Calculated properties

DFT-r2SCAN gives spinel Cu2GeO4 a calculated least direct gap of 1.60 eV.
DFT-HSE06 gives BiSbTe3 [P2/m] a calculated least direct gap of 0.64 eV and a calculated band gap with spin-orbit coupling of 0.14 eV.
DFT-HSE06 gives Lu6WO12 [R-3] a calculated least direct gap of 4.42 eV.
DFT-HSE06 predicts that Ca2ScNbO6 [P21/c] has a calculated least direct gap of 4.91 eV.
DFT-HSE06 gives ScAsTe [Pnma] a calculated least direct gap of 0.59 eV and a calculated band gap with spin-orbit coupling of 0.47 eV.
DFT-HSE06 gives KCu2NbSe4 [Ama2] a calculated least direct gap of 2.29 eV and a calculated band gap with spin-orbit coupling of 2.26 eV.
DFT-r2SCAN gives RbNaTe5 [Cm] a calculated least direct gap of 0.53 eV.
DFT-HSE06 predicts that Mg2ZnO3 [Cmc21] has a calculated least direct gap of 4.29 eV, a density of 3.78 g/cm³ and an energy above competing phases of 57 meV/atom.